zinc cyanamide (I-4m2, #119) by DFT-HSE06 (remark: without LO-TO splitting) => maximum zone-center phonon frequency (no LO-TO splitting) 2120 1/cm